Computed values

According to transition-state theory on optB88-vdW//r2SCAN+rVV10 (no better than guessing on published processes), the initial uptake of tricarbonyl(trimethylenemethane)ruthenium with no inhibitor on TiN(111) with a monolayer of O occupying the next N sites and an H:O ratio of 1:3 in that layer, versus amorphous SiO2 with 4.1 OH per nm² (precursor pressure of 10 Pa) (remark: r2SCAN+rVV10 missed its lab check on sticking probabilities; first steps on ideal surfaces, not a film's selectivity; one patch of a glass that a learned potential made; the limits are for a further step that takes 1 s or no time; the reference surface relaxed to a lower form; the slab has a lower form; this approach missed its lab check on selectivity; uptake on oxidised TiN may be too low) has a lower bound on log₁₀(r_TiN,ox/r_SiO2) for oxidized TiN at 250 °C of -6.6, a lower bound on log₁₀(r_TiN,ox/r_SiO2) for oxidized TiN at 350 °C of -7.0, an upper estimate of the log10 relative uptake rate, surface-oxidized TiN versus SiO2, at 250 °C of -4.3 and an upper estimate of the log10 relative uptake rate, surface-oxidized TiN versus SiO2, at 350 °C of -1.2.

At the HSE06 on r2SCAN+rVV10 geometries level, In-doped layered hexagonal AlN (33.3% of cation sites, layers held flat) (epitaxial constraint: wurtzite-phase (0001), biaxial strain 0%, single quasirandom configuration, Al32In16N48) (remark: not checked against measurements) shows a highest occupied level with respect to that of the wurtzite film, using the anions for alignment of 0.55 eV and a lowest unoccupied level with respect to that of the wurtzite film, using the anions for alignment of 0.33 eV.

At the r2SCAN-D4//ωB97X-D3(BJ) level, gaseous B(CF3) (name: (trifluoromethyl)boron) shows an adiabatic ionization potential of 9.71 eV.

According to HSE06, Cl on O's site in amorphous In-Ga oxide (In:Ga = 1:1) (at an O site originally bonded to Ga at 2.02 Å, In at 2.09 Å, In at 2.17 Å, In at 2.33 Å, Fermi level at the conduction band minimum, against ½Cl2 and ½O2) (remark: a learned potential made the glass; not checked against measurements; one site in one model; the ion has left its site, so it's more like an interstitial near a neutral vacancy) has a formation energy of the defect in the -1 charge state of 2.72 eV.

At the r2SCAN+rVV10 level, the reaction N-Hf(NMe2)3* + NH3 + NH3 → N-Hf(NH2)(NMe2)2* + HNMe2 + NH3 (co-reactant's ligand exchange; following N-H* + Hf(NMe2)4 → N-Hf(NMe2)3* + HNMe2; the grafted Hf is bonded to one NH and one NH2 of the surface) on NH2/NH-terminated β-Si3N4(0001) (6.0 NH2 nm⁻², 6.0 NH nm⁻²) (A = 1.50 nm² per surface cell) shows a Bader net atomic charge on the reacting Hf atom, transition state of 2.50 e.

According to RPBE//rev-vdW-DF2, Co(tmeda)Cl adsorbed on Co/Si-terminated CoSi(100) precovered with 15.4 Si per nm² (1.56 nm² cell, tmeda: tetramethylethylenediamine) (remark: the same calculation in rev-vdW-DF2 missed its lab check on clean surfaces; the surface itself rearranges; an adsorbed state may be short-lived; the layer is metastable) has a reaction energy of formation from solid cobalt and the gases CH4, NH3, HCl and H2 of 6.40 eV.

According to r2SCAN + a wind-force scattering model, the exchange of a solute Si atom with a neighboring Cu vacancy in Cu (Fm-3m) (jump vector (0, 0.5, 0.5) in fractional coordinates, jump length 2.53 Å) (remark: this method missed its lab check) has an electromigration wind-force coefficient K, Z*_wind × ρ, with j parallel to the jump vector (negative = force in the direction of electron flow) of -321 μΩ-cm.

At the ωB97M-V//ωB97X-D3(BJ) level, gaseous SbH(NHMe)2 (name: hydridobis(methylamido)antimony) (remark: not checked against measurements; the ion is at best metastable) shows an electron affinity (adiabatic) of -0.28 eV and an E(neutral) − E(anion) at the anion's equilibrium geometry of 1.01 eV.

At the r2SCAN ΔSCF on r2SCAN+rVV10 geometries level, an N atom (in C8H22HfN3; bonded to 2 C and Hf; one of 2 alike) of the adsorbed product of the step O-Hf(NEt2)3* + NH3 → O-Hf(NH2)(NEt2)2* + HNEt2 (earlier: Hf(NEt2)4 binds at O-H and loses NEt2 as HNEt2) on α-cristobalite SiO2(101) with 4.9 Q³ silanols/nm² (θ = 0.61 nm⁻²) (remark: not checked against measurements; the product may have lower forms) shows a core-level N 1s binding-energy shift (relative to N bonded to 2 C and Hf in gaseous Hf(NEt2)4) of 0.23 eV, an initial-state part of the N 1s shift (relative to N bonded to 2 C and Hf in gaseous Hf(NEt2)4) of 0.66 eV and a final-state (screening) part of the N 1s shift (relative to N bonded to 2 C and Hf in gaseous Hf(NEt2)4) of -0.43 eV.

At the ωB97M-V/C-PCM//B3LYP-D4 level, the aqueous cleavage of the Si-O bond of Si(OPO(OH)2)(OSiH3)2-OSiH3 (a cluster model of SiO2) by OH⁻ (3 extra explicit H2O, [etchant] = 1 M, associative alternative to the lowest pathway found) (remark: this method missed its lab check) shows an overall free-energy barrier ΔG‡ (25 °C, largest climb from the reactants or any earlier minimum) of 50.9 kJ mol⁻¹.

According to r2SCAN+rVV10, the etch step (*Ge)2(*GeH)GeF + HF(g) + HF(g) → (*Ge)2GeF2 + *GeH2 + HF(g) (HF breaking the Ge-Ge dimer bond, with a second HF as the proton's relay) on hydrogen-passivated Ge(100)-2×1 surface with one hydrogen atom on each dimer atom (simulation cell of 1.28 nm²) has a dipole change Δμ per cell along the outward surface normal (TS minus starting surface) of 0.13 e Å and a shift in the out-of-plane dipole per cell relative to the pre-step surface (positive toward vacuum, after reaction and loss of any volatile product) of -0.03 e Å.

At the scalar-relativistic Hartree-Fock level, an isolated system of one neutral calcium atom and one neutral palladium atom (lowest-energy spin-unrestricted solution found) (remark: unlike r2SCAN's) shows a net unpaired electron count at an internuclear distance of 0.4 Å of 2 and a net unpaired electron count at an internuclear distance of 0.45 Å of 2.